Computed values

AuWHf2 (Cmmm, orthorhombic) by PET-MAD-S 1.6 (machine-learned potential) => V/N 18.7 Å³ per atom
TiVW (P3m1) by DFT (LDA) => electronic DOS in a window of about ±0.2 eV centered on the Fermi energy 1.271 states/eV per atom, mean Fermi speed 2.789 10⁵ m/s
ScAgAlSn (Pmmm) by DFT-PBEsol => heat of formation -0.42 eV/atom
Mg3Hf5Zr (Cm) by DFT-PBEsol => polycrystalline longitudinal sound velocity 4.103 km s⁻¹, polycrystalline transverse sound velocity 2.416 km s⁻¹, θD from the mean sound velocity 284.1 K
MgAu2Sn (P4/mmm) by DFT-HSE06 => frequency of the lowest Γ-point optical mode (negative values denote imaginary frequencies) 19.66 cm^-1
ordered Hg0.2Zn0.8Te (R3m, rhombohedral), at 2 GPa by DD-r²SCANH+SOC => calculated Eg 1.30 eV
CuVN (P4/nmm, tetragonal), at 12 GPa by r²SCAN-L => electronic DOS in a window of about ±0.2 eV centered on the Fermi energy 0.538 states/eV per atom
Sc3S2 (R-3m, rhombohedral), uniaxial ε_[0001] = +2.4%, ε⊥ = 0 by DFT-PBEsol => ρab (phonon-limited, 300 K) 108.0 micro-ohm cm, phonon-limited resistivity along the c axis at 300 K 70.65 micro-ohm cm, e-ph coupling constant 0.431, average distance an electron travels between collisions at 300 K 2.442 nm
Ni2Co2Ru (R-3m, rhombohedral) by DFT-r2SCAN => frequency of the lowest Γ-point optical mode (negative values denote imaginary frequencies) 81.43 cm^-1
Ag2LaSi2 (I4/mmm, tetragonal) by DFT (LDA) => electronic DOS in a window of about ±0.2 eV centered on the Fermi energy 0.258 states/eV per atom
Pd2WV (Cmmm, orthorhombic) by optB86b-vdW => V/N 14.5 Å³ per atom
Al2Au2Se3S (P1, triclinic) by DFT-HSE06 (remark: doubtful: it includes the strain energy of another functional's geometry) => AuAlS2–AuAlSe2 mixing energy (C2/c endmembers as reference) 8.003 meV/atom